* rhombohedral RbAsF₆(11-20) surface (space group R-3), 11.4 Å film: r²SCAN surface energy per unit area 0.12 J m-2
* orthorhombic FeSb₂(001) surface (space group Pnnm), 6.2 Å film: PET-OMAD-S (machine-learned potential) surface energy per unit area 1.15 J m-2